At the PBEsol on HSE06 geometries level, zinc on the gallium site (Zn_Ga) in monoclinic Ga2O3 (charge +1, spin 1, on the Ga site with 4 O at a mean 1.84 Å, about Cs symmetry, nucleus: Ga with 6 O at 1.93 to 2.09 Å, 3.36 Å from the atom with the most spin, mean of 2 alike) shows a ⁶⁹Ga quadrupolar coupling constant C_Q of -14.5 MHz and a local spin population from Voronoi analysis of -0.002 electrons. At the DD-PBE0 on HSE06 geometries level, a gallium-site vacancy (V_Ga) in wurtzite GaN (space group P6_3mc) (charge -1, spin 1, about Cs symmetry, nucleus: Ga with 4 N at 1.92 to 1.95 Å, 1.93 Å from the atom with the most spin, mean of 2 alike) (remark: the sign means little, as η is near 1) shows a ⁶⁹Ga quadrupolar coupling constant C_Q of -10.1 MHz.